We ran DD-PBE0 on HSE06 geometries on a Hf-for-Al substitution neighboring a N-for-O substitution in theta-alumina (charge -1, spin 1/2, on the Al site with 6 O at a mean 1.93 Å and the O site with 4 Al at a mean 1.93 Å, about Cs symmetry, nucleus: Al with 6 O at 1.80 to 1.97 Å, 3.06 Å from the atom with the most spin, mean of 2 alike) (remark: the isotropic part lacks core polarization) and found that its isotropic ²⁷Al HFCC is 58.0 MHz and its b(²⁷Al) = (A_∥ − A_iso)/2 is 1.76 MHz. We ran r2SCAN on HSE06 geometries on vanadium (V, which isn't a vacancy) on Al's site in wurtzite AlN (P63mc) (charge +1, spin 1/2, about Cs symmetry, nucleus: Al with 4 N at 1.88 to 1.93 Å, 3.13 Å from the atom with the most spin, mean of 2 alike) (remark: sensitive to the k-mesh; the isotropic part lacks core polarization) and found that its isotropic ²⁷Al HFCC is 11.2 MHz and its b(²⁷Al) = (A_∥ − A_iso)/2 is 1.19 MHz.